Formula; Symmetry; System; Functional; Change in volume [%]
zirconium chloronitride (ZrNCl); R-3m; pressure: 1.5 GPa; PBE+D3(BJ); -2.999